Q: What does PBEsol on r2SCAN+rVV10 geometries give for Mg_Al at the 180° (21-30) domain wall in wurtzite AlN (IDB*, 1 kink/2½ cells, kinks shift with the DW step, ε_biaxial = +2% ⊥ polar axis, q = -1, 1 defect/82 Å² of DW) (remark: not checked against measurements; uncorrected for its images' field, which can attract the wall)?
A: The barrier for the wall to step through the defect (easier direction) is 0.642 eV, the barrier for the wall to step through the defect (harder direction) is 0.648 eV, the highest overall climb for the wall to pass the defect (easier direction) is 0.855 eV and the highest overall climb for the wall to pass the defect (harder direction) is 0.922 eV.

Task: estimate the HSE06 on r2SCAN+rVV10 geometries result for a N vacancy at the 180° domain wall on (10-10) in wurtzite AlN (IDB* zigzag inversion boundary, net charge +3 on the defect, defect density on the wall 1 per 93 Å², wall moving as a whole flat front) (remark: not checked against measurements; uncorrected for its images' field, which can attract the wall).
Answer: barrier for the wall to step through the defect (easier direction) 2.114 eV, barrier for the wall to step through the defect (harder direction) 3.188 eV, highest overall climb for the wall to pass the defect (easier direction) 3.606 eV and highest overall climb for the wall to pass the defect (harder direction) 3.809 eV

Task: estimate the PBEsol on r2SCAN+rVV10 geometries result for interstitial H in the +1 charge state bonded to N at a (10-10) 180° domain wall in wurtzite-phase AlN (IDB* zigzag inversion boundary, net charge +1 on the defect, defect density on the wall 1 per 185 Å², wall moving as a whole flat front) (remark: not checked against measurements; the path didn't fully converge; uncorrected for its images' field, which can attract the wall).
Answer: barrier for the wall to step through the defect (easier direction) 4.636 eV, barrier for the wall to step through the defect (harder direction) 5.340 eV, highest overall climb for the wall to pass the defect (easier direction) 6.146 eV and highest overall climb for the wall to pass the defect (harder direction) 6.220 eV

Q: What does r2SCAN+rVV10 give for a vacancy of Ga at the 180° domain wall on (21-30) in wurtzite GaN (an IDB* with a kink every 2½ cells, whose step moves those kinks, charge -3, one defect per 87 Å² of wall) (remark: not checked against measurements; uncorrected for its images' field, which can attract the wall)?
A: The barrier for the wall to step through the defect (easier direction) is 0.341 eV, the barrier for the wall to step through the defect (harder direction) is 0.344 eV, the highest overall climb for the wall to pass the defect (easier direction) is 1.745 eV and the highest overall climb for the wall to pass the defect (harder direction) is 1.931 eV.

Q: What does r2SCAN+rVV10 give for Sc_Al at the 180° (21-30) domain wall in wurtzite AlN (IDB* inversion domain boundary, kinks every 2½ unit cells, wall step by motion of these kinks, defect charge 0, 1 defect per 123 Å² of wall) (remark: not checked against measurements)?
A: The barrier for the wall to step through the defect (easier direction) is 1.288 eV, the barrier for the wall to step through the defect (harder direction) is 1.297 eV, the highest overall climb for the wall to pass the defect (easier direction) is 1.618 eV, the highest overall climb for the wall to pass the defect (harder direction) is 1.685 eV and the barrier for the same area of wall without the defect is 1.518 eV.

Q: What does r2SCAN+rVV10 give for Nb in place of Hf at the 180° domain wall on (010) in polar orthorhombic (Pca21) HfO2 (with the tetragonal pattern reversed and the polar layers in register, which is locally Pbca, charge +1, defect at (0, 0, 0) of the non-polar parent's cell, one defect per 53 Å² of wall, wall moving with oxygen crossing the cation plane) (remark: not checked against measurements; uncorrected for its images' field, which can attract the wall)?
A: The barrier for the wall to step through the defect (easier direction) is 0.828 eV, the barrier for the wall to step through the defect (harder direction) is 0.834 eV, the highest overall climb for the wall to pass the defect (easier direction) is 0.955 eV and the highest overall climb for the wall to pass the defect (harder direction) is 0.955 eV.

Q: What does HSE06 on r2SCAN+rVV10 geometries give for Al_Zn at the 180° (10-10) domain wall in wurtzite ZnO (IDB* zigzag inversion boundary, net charge +1 on the defect, defect density on the wall 1 per 101 Å², wall moving as a whole flat front) (remark: not checked against measurements; uncorrected for its images' field, which can attract the wall)?
A: The barrier for the wall to step through the defect (easier direction) is 1.445 eV, the barrier for the wall to step through the defect (harder direction) is 1.590 eV, the highest overall climb for the wall to pass the defect (easier direction) is 1.592 eV and the highest overall climb for the wall to pass the defect (harder direction) is 1.596 eV.

Q: What does HSE06 on r2SCAN+rVV10 geometries give for a vacant O site at the 180° domain wall lying in the (010) plane of the polar o-phase (Pca2₁) of HfO2 (with the tetragonal pattern reversed and the polar layers in register, which is locally Pbca, charge 0, defect at (0.25, 0.25, 0.25) of the non-polar parent's cell, 4-fold O site, one defect per 53 Å² of wall, wall moving with oxygen staying in its cation tetrahedron) (remark: not checked against measurements)?
A: The barrier for the wall to step through the defect (easier direction) is 1.942 eV, the barrier for the wall to step through the defect (harder direction) is 1.943 eV, the highest overall climb for the wall to pass the defect (easier direction) is 1.953 eV, the highest overall climb for the wall to pass the defect (harder direction) is 1.959 eV and the barrier for the same area of wall without the defect is 1.934 eV.

Q: What does r2SCAN on r2SCAN+rVV10 geometries give for Zr impurity replacing Hf at the 180° DW on (010) in the polar o-phase (Pca2_1) of HfO2 (wall without tetragonal-mode reversal or polar-layer shift, moving with O kept inside its cation tetrahedron, one q = 0 defect per 53 Å² of wall, located at (0, 0, 0) in the non-polar parent cell) (remark: not checked against measurements)?
A: The barrier for the wall to step through the defect (easier direction) is 0.230 eV, the barrier for the wall to step through the defect (harder direction) is 0.260 eV, the highest overall climb for the wall to pass the defect (easier direction) is 0.311 eV, the highest overall climb for the wall to pass the defect (harder direction) is 0.313 eV and the barrier for the same area of wall without the defect is 0.282 eV.

Q: What does HSE06 on r2SCAN+rVV10 geometries give for Hf in place of Ga at the 180° domain wall on (10-10) in wurtzite GaN (the zigzag inversion boundary IDB*, charge +1, one defect per 99 Å² of wall, wall moving held flat) (remark: not checked against measurements; uncorrected for its images' field, which can attract the wall)?
A: The barrier for the wall to step through the defect (easier direction) is 3.002 eV, the barrier for the wall to step through the defect (harder direction) is 3.035 eV, the highest overall climb for the wall to pass the defect (easier direction) is 3.505 eV and the highest overall climb for the wall to pass the defect (harder direction) is 3.547 eV.

Q: What does HSE06 on r2SCAN+rVV10 geometries give for N in place of O at the 180° domain wall on (11-20) in R3c LiNbO3 (the Y wall, charge -1, defect at (0.25, 0.625, 0.875) of the non-polar parent's rhombohedral cell, one defect per 82 Å² of wall) (remark: not checked against measurements; uncorrected for its images' field, which can attract the wall)?
A: The barrier for the wall to step through the defect (easier direction) is 0.069 eV, the barrier for the wall to step through the defect (harder direction) is 0.176 eV, the highest overall climb for the wall to pass the defect (easier direction) is 0.392 eV and the highest overall climb for the wall to pass the defect (harder direction) is 0.429 eV.

Q: What does HSE06 on r2SCAN+rVV10 geometries give for Lu in place of Ga at the 180° domain wall on (21-30) in wurtzite GaN (an IDB* with a kink every 2½ cells, whose step moves those kinks, charge 0, one defect per 87 Å² of wall) (remark: not checked against measurements)?
A: The barrier for the wall to step through the defect (easier direction) is 0.893 eV, the barrier for the wall to step through the defect (harder direction) is 0.905 eV, the highest overall climb for the wall to pass the defect (easier direction) is 1.237 eV, the highest overall climb for the wall to pass the defect (harder direction) is 1.307 eV and the barrier for the same area of wall without the defect is 1.137 eV.

Task: estimate the PBEsol on r2SCAN+rVV10 geometries result for the F_O defect at the (11-20) 180° domain wall in R3c LiNbO3 (Y-type wall, q = +1, defect at (0.25, 0.625, 0.875) in the rhombohedral cell of the paraelectric parent, 82 Å² of wall per defect) (remark: not checked against measurements; uncorrected for its images' field, which can attract the wall).
Answer: barrier for the wall to step through the defect (easier direction) 0.080 eV, barrier for the wall to step through the defect (harder direction) 0.198 eV, highest overall climb for the wall to pass the defect (easier direction) 0.217 eV and highest overall climb for the wall to pass the defect (harder direction) 0.233 eV

Q: What does r2SCAN+rVV10 give for O_N at the 180° (21-30) domain wall in wurtzite AlN (IDB* inversion domain boundary, kinks every 2½ unit cells, wall step by motion of these kinks, defect charge +1, 1 defect per 123 Å² of wall) (remark: not checked against measurements; uncorrected for its images' field, which can attract the wall)?
A: The barrier for the wall to step through the defect (easier direction) is 1.106 eV, the barrier for the wall to step through the defect (harder direction) is 1.109 eV, the highest overall climb for the wall to pass the defect (easier direction) is 1.661 eV and the highest overall climb for the wall to pass the defect (harder direction) is 1.677 eV.

Task: estimate the PBEsol on r2SCAN+rVV10 geometries result for Sc impurity replacing Hf at the 180° DW on (100) in the polar o-phase (Pca2_1) of HfO2 (with the tetragonal pattern reversed and the polar layers in register, charge -1, defect at (0, 0, 0) of the non-polar parent's cell, one defect per 51 Å² of wall, wall moving with oxygen crossing the cation plane) (remark: not checked against measurements; uncorrected for its images' field, which can attract the wall).
Answer: barrier for the wall to step through the defect (easier direction) 0.054 eV, barrier for the wall to step through the defect (harder direction) 0.213 eV, highest overall climb for the wall to pass the defect (easier direction) 0.212 eV and highest overall climb for the wall to pass the defect (harder direction) 0.217 eV

Task: estimate the r2SCAN+rVV10 result for an La_Hf–V_O pair at the 180° domain wall lying in the (010) plane of the polar o-phase (Pca2₁) of Hf0.5Zr0.5O2 (wall propagation by O passage through the cation plane, tetragonal mode flipped with zero polar-layer shift (local Pbca stacking), (001)-layered cations, total defect charge +1, sites (0, 0, 0) and (-0.25, -0.25, -0.25) of the nonpolar prototype cell, 3-fold O site, areal pair density 1/(53 Å²)) (remark: not checked against measurements; uncorrected for its images' field, which can attract the wall).
Answer: barrier for the wall to step through the defect (easier direction) 0.638 eV, barrier for the wall to step through the defect (harder direction) 1.849 eV, highest overall climb for the wall to pass the defect (easier direction) 0.854 eV and highest overall climb for the wall to pass the defect (harder direction) 2.069 eV

Task: estimate the HSE06 on r2SCAN+rVV10 geometries result for a vacant O site at the 180° domain wall lying in the (100) plane of the polar o-phase (Pca2₁) of Hf0.5Zr0.5O2 (same sign of tetragonal distortion in both domains, no polar-layer offset, cations layered along [001], defect of charge 0 at fractional coordinates (0.25, 0.75, 0.25) of the paraelectric parent, 3-coordinated oxygen site, wall area 51 Å² per defect, oxygen stays within its cation tetrahedron as the wall moves) (remark: not checked against measurements; the wall slides freely from some places; the fixed cell favours places midway through a step; depends on the cell's width).
Answer: barrier for the wall to step through the defect (easier direction) 0.072 eV, barrier for the wall to step through the defect (harder direction) 0.084 eV, highest overall climb for the wall to pass the defect (easier direction) 0.430 eV and highest overall climb for the wall to pass the defect (harder direction) 0.431 eV

Task: estimate the HSE06 on r2SCAN+rVV10 geometries result for substitutional Zr_Ti at the 180° domain boundary on (100) in tetragonal PbTiO3 (film lattice parameters a and b pinned to SrTiO3, defect charge 0, on site (0.5, 0.5, 0.5) of the non-polar prototype cell, one defect in every 145 Å² of wall plane, wall held planar throughout its motion) (remark: not checked against measurements; may not be converged with the cell's length).
Answer: barrier for the wall to step through the defect (easier direction) 0.759 eV, barrier for the wall to step through the defect (harder direction) 0.759 eV, highest overall climb for the wall to pass the defect (easier direction) 1.038 eV, highest overall climb for the wall to pass the defect (harder direction) 1.040 eV and barrier for the same area of wall without the defect 0.934 eV

Q: What does PBEsol on r2SCAN+rVV10 geometries give for Sr impurity replacing Zr at the 180° DW on (010) in the polar o-phase (Pca2_1) of ZrO2 (defect of charge -2 at (0, 0, 0) in paraelectric parent coordinates, one per 54 Å² of Pbca-like wall, tetragonal pattern inverted, polar layers unshifted, oxygen traversing the cation plane as the wall advances) (remark: not checked against measurements; uncorrected for its images' field, which can attract the wall)?
A: The barrier for the wall to step through the defect (easier direction) is 0.650 eV, the barrier for the wall to step through the defect (harder direction) is 0.726 eV, the highest overall climb for the wall to pass the defect (easier direction) is 0.750 eV and the highest overall climb for the wall to pass the defect (harder direction) is 0.843 eV.

Task: estimate the r2SCAN on r2SCAN+rVV10 geometries result for substitutional La_Ba at the 180° domain boundary on (100) in tetragonal BaTiO3 (film lattice parameters a and b pinned to SrTiO3, defect charge +1, on site (0, 0, 0) of the non-polar prototype cell, one defect in every 65 Å² of wall plane, wall held planar throughout its motion) (remark: not checked against measurements; the defect partly reverses its neighbours; uncorrected for its images' field, which can attract the wall).
Answer: barrier for the wall to step through the defect (easier direction) 0.215 eV, barrier for the wall to step through the defect (harder direction) 0.306 eV, highest overall climb for the wall to pass the defect (easier direction) 0.313 eV and highest overall climb for the wall to pass the defect (harder direction) 0.313 eV

Q: What does HSE06 on r2SCAN+rVV10 geometries give for B_Al at the 180° (21-30) domain wall in wurtzite AlN (IDB* inversion domain boundary, kinks every 2½ unit cells, wall step by motion of these kinks, defect charge 0, 1 defect per 123 Å² of wall) (remark: not checked against measurements)?
A: The barrier for the wall to step through the defect (easier direction) is 1.274 eV, the barrier for the wall to step through the defect (harder direction) is 1.274 eV, the highest overall climb for the wall to pass the defect (easier direction) is 1.720 eV, the highest overall climb for the wall to pass the defect (harder direction) is 1.720 eV and the barrier for the same area of wall without the defect is 1.497 eV.

Q: What does r2SCAN+rVV10 give for B in place of Al paired with O in place of N at the 180° domain wall on (10-10) in wurtzite AlN (the zigzag inversion boundary IDB*, charge +1, defect at (0.333, 0.667, 0) and (0.333, 0.667, -0.5) of the non-polar parent's cell, one defect per 93 Å² of wall, wall moving held flat) (remark: not checked against measurements; uncorrected for its images' field, which can attract the wall)?
A: The barrier for the wall to step through the defect (easier direction) is 2.078 eV, the barrier for the wall to step through the defect (harder direction) is 2.317 eV, the highest overall climb for the wall to pass the defect (easier direction) is 3.109 eV and the highest overall climb for the wall to pass the defect (harder direction) is 3.705 eV.

Q: What does r2SCAN on r2SCAN+rVV10 geometries give for H impurity replacing O at the 180° DW on (010) in the polar o-phase (Pca2_1) of Hf0.5Zr0.5O2 (same sign of tetragonal distortion in both domains, no polar-layer offset, cations layered along [001], defect of charge +1 at fractional coordinates (0.25, 0.75, 0.25) of the paraelectric parent, 3-coordinated oxygen site, wall area 53 Å² per defect, oxygen stays within its cation tetrahedron as the wall moves) (remark: not checked against measurements; uncorrected for its images' field, which can attract the wall)?
A: The barrier for the wall to step through the defect (easier direction) is 0.057 eV, the barrier for the wall to step through the defect (harder direction) is 0.091 eV, the highest overall climb for the wall to pass the defect (easier direction) is 0.213 eV and the highest overall climb for the wall to pass the defect (harder direction) is 0.230 eV.

Task: estimate the PBEsol on r2SCAN+rVV10 geometries result for a vacancy of O at the 180° domain wall on (100) in tetragonal BaTiO3 (with a and b clamped to SrTiO3, charge +2, defect at (0.5, 0.5, 0) of the non-polar parent's cell, one defect per 65 Å² of wall, wall moving held flat) (remark: not checked against measurements; the defect partly reverses its neighbours; uncorrected for its images' field, which can attract the wall).
Answer: barrier for the wall to step through the defect (easier direction) 0.167 eV, barrier for the wall to step through the defect (harder direction) 0.167 eV, highest overall climb for the wall to pass the defect (easier direction) 0.343 eV and highest overall climb for the wall to pass the defect (harder direction) 0.344 eV

Task: estimate the r2SCAN+rVV10 result for Ta_Ga at the 180° (21-30) domain wall in wurtzite GaN (IDB* inversion domain boundary, kinks every 2½ unit cells, wall step by motion of these kinks, defect charge +2, 1 defect per 87 Å² of wall) (remark: not checked against measurements; uncorrected for its images' field, which can attract the wall).
Answer: barrier for the wall to step through the defect (easier direction) 0.685 eV, barrier for the wall to step through the defect (harder direction) 0.688 eV, highest overall climb for the wall to pass the defect (easier direction) 1.341 eV and highest overall climb for the wall to pass the defect (harder direction) 1.341 eV

Q: What does LDA on r2SCAN+rVV10 geometries give for an oxygen vacancy located in the (100) 180° domain wall of tetragonal PbTiO3 (film lattice parameters a and b pinned to SrTiO3, defect charge +2, on site (0, 0.5, 0.5) of the non-polar prototype cell, one defect in every 65 Å² of wall plane, wall held planar throughout its motion) (remark: not checked against measurements; uncorrected for its images' field, which can attract the wall; may not be converged with the cell's length)?
A: The barrier for the wall to step through the defect (easier direction) is 0.254 eV, the barrier for the wall to step through the defect (harder direction) is 0.489 eV, the highest overall climb for the wall to pass the defect (easier direction) is 0.687 eV and the highest overall climb for the wall to pass the defect (harder direction) is 0.689 eV.

Q: What does r2SCAN+rVV10 give for Ga_Al at the 180° (10-10) domain wall in wurtzite AlN (IDB* zigzag inversion boundary, net charge 0 on the defect, defect density on the wall 1 per 185 Å², wall moving as a whole flat front) (remark: not checked against measurements)?
A: The barrier for the wall to step through the defect (easier direction) is 6.072 eV, the barrier for the wall to step through the defect (harder direction) is 6.094 eV, the highest overall climb for the wall to pass the defect (easier direction) is 6.142 eV, the highest overall climb for the wall to pass the defect (harder direction) is 6.143 eV and the barrier for the same area of wall without the defect is 6.034 eV.

Q: What does PBEsol on r2SCAN+rVV10 geometries give for Yb impurity replacing Hf at the 180° DW on (010) in the polar o-phase (Pca2_1) of Hf0.5Zr0.5O2 (opposite sign of tetragonal distortion in the two domains, no polar-layer offset, local Pbca structure, cations layered along [001], defect of charge -1 at fractional coordinates (0, 0, 0) of the paraelectric parent, wall area 53 Å² per defect, oxygen crosses the cation plane as the wall moves) (remark: not checked against measurements; uncorrected for its images' field, which can attract the wall)?
A: The barrier for the wall to step through the defect (easier direction) is 0.815 eV, the barrier for the wall to step through the defect (harder direction) is 0.845 eV, the highest overall climb for the wall to pass the defect (easier direction) is 0.815 eV and the highest overall climb for the wall to pass the defect (harder direction) is 0.845 eV.

Q: What does r2SCAN+rVV10 give for Sr impurity replacing Hf at the 180° DW on (010) in the polar o-phase (Pca2_1) of HfO2 (defect of charge -2 at (0, 0, 0) in paraelectric parent coordinates, one per 106 Å² of Pbca-like wall, tetragonal pattern inverted, polar layers unshifted, oxygen traversing the cation plane as the wall advances) (remark: not checked against measurements; uncorrected for its images' field, which can attract the wall)?
A: The barrier for the wall to step through the defect (easier direction) is 1.562 eV, the barrier for the wall to step through the defect (harder direction) is 1.673 eV, the highest overall climb for the wall to pass the defect (easier direction) is 1.705 eV and the highest overall climb for the wall to pass the defect (harder direction) is 1.814 eV.

Q: What does LDA on r2SCAN+rVV10 geometries give for interstitial H in the +1 charge state bonded to N at a (10-10) 180° domain wall in wurtzite-phase GaN (IDB* zigzag inversion boundary, net charge +1 on the defect, defect density on the wall 1 per 99 Å², wall moving as a whole flat front) (remark: not checked against measurements; uncorrected for its images' field, which can attract the wall)?
A: The barrier for the wall to step through the defect (easier direction) is 2.675 eV, the barrier for the wall to step through the defect (harder direction) is 3.380 eV, the highest overall climb for the wall to pass the defect (easier direction) is 4.103 eV and the highest overall climb for the wall to pass the defect (harder direction) is 4.126 eV.

Task: estimate the PBEsol on r2SCAN+rVV10 geometries result for a vacancy of O at the 180° domain wall on (11-20) in R3c LiNbO3 (the Y wall, charge +2, defect at (0.625, 0.875, 0.25) of the non-polar parent's rhombohedral cell, one defect per 82 Å² of wall) (remark: not checked against measurements; uncorrected for its images' field, which can attract the wall).
Answer: barrier for the wall to step through the defect (easier direction) 0.138 eV, barrier for the wall to step through the defect (harder direction) 0.256 eV, highest overall climb for the wall to pass the defect (easier direction) 0.318 eV and highest overall climb for the wall to pass the defect (harder direction) 0.342 eV

Task: estimate the HSE06 on r2SCAN+rVV10 geometries result for La_Al at the 180° (10-10) domain wall in wurtzite AlN (IDB* zigzag inversion boundary, net charge 0 on the defect, defect density on the wall 1 per 93 Å², wall moving as a whole flat front) (remark: not checked against measurements).
Answer: barrier for the wall to step through the defect (easier direction) 3.425 eV, barrier for the wall to step through the defect (harder direction) 3.472 eV, highest overall climb for the wall to pass the defect (easier direction) 3.542 eV, highest overall climb for the wall to pass the defect (harder direction) 3.590 eV and barrier for the same area of wall without the defect 3.071 eV